Within DFT-r2SCAN, Gd3CuSnS7 in P63 is found to have a Bader partial charge averaged over Gd sites of 1.96 e, a Bader partial charge averaged over Cu sites of 0.39 e, a Bader partial charge averaged over Sn sites of 1.61 e and a Bader partial charge averaged over S sites of -1.13 e.

Within DFT-r2SCAN, Mg3Ga4Al4 in Immm is found to have a Bader partial charge averaged over Mg sites of 1.53 e, a Bader partial charge averaged over Ga sites of -2.25 e and a Bader partial charge averaged over Al sites of 1.10 e.

Zr5FeBi3 in P-62m was studied in DFT-r2SCAN, where its Bader partial charge averaged over Zr sites equals 1.07 e, its Bader partial charge averaged over Fe sites equals -1.13 e and its Bader partial charge averaged over Bi sites equals -1.40 e.

Within r²SCAN+U, CeI₂Br in P2₁/m, No. 11 is found to have a Bader partial charge averaged over Ce sites of 1.92 e, a Bader partial charge averaged over I sites of -0.62 e and a Bader partial charge averaged over Br sites of -0.69 e.

Within DFT-r2SCAN, LaUZn2Sb2O2 in P4mm is found to have a Bader partial charge averaged over La sites of 1.97 e, a Bader partial charge averaged over U sites of 2.05 e, a Bader partial charge averaged over Zn sites of 0.34 e, a Bader partial charge averaged over Sb sites of -0.98 e and a Bader partial charge averaged over O sites of -1.36 e.

YTiF₇ in P2₁/c, No. 14 was studied in DFT-r2SCAN, where its Bader partial charge averaged over Y sites equals 2.45 e, its Bader partial charge averaged over Ti sites equals 2.58 e and its Bader partial charge averaged over F sites equals -0.72 e.

Within r²SCAN+rVV10, PbY₂Br₂ in R-3m, No. 166 is found to have a Bader partial charge averaged over Pb sites of -2.00 e, a Bader partial charge averaged over Y sites of 1.79 e and a Bader partial charge averaged over Br sites of -0.79 e.

Pt₈Ge in I4/mmm, No. 139 was studied in DFT-r2SCAN, where its Bader partial charge averaged over Pt sites equals -0.11 e and its Bader partial charge averaged over Ge sites equals 0.86 e.

Within DFT-r2SCAN, MgIrPt2 in Cmmm is found to have a Bader partial charge averaged over Mg sites of 1.63 e, a Bader partial charge averaged over Ir sites of -0.20 e and a Bader partial charge averaged over Pt sites of -0.72 e.

Within r²SCAN+rVV10, Rb₄Sb₂S₅ in Cm, No. 8 is found to have a Bader partial charge averaged over Rb sites of 0.82 e, a Bader partial charge averaged over Sb sites of 1.08 e and a Bader partial charge averaged over S sites of -1.08 e.

Cu₂CdMnS₄ in I-42m, No. 121 was studied in DFT-r2SCAN, where its Bader partial charge averaged over Cu sites equals 0.64 e, its Bader partial charge averaged over Cd sites equals 0.93 e, its Bader partial charge averaged over Mn sites equals 1.23 e and its Bader partial charge averaged over S sites equals -0.86 e.

Mg₅InGa₂ in Imm2, No. 44 was studied in DFT-r2SCAN, where its Bader partial charge averaged over Mg sites equals 1.32 e, its Bader partial charge averaged over In sites equals -2.86 e and its Bader partial charge averaged over Ga sites equals -1.86 e.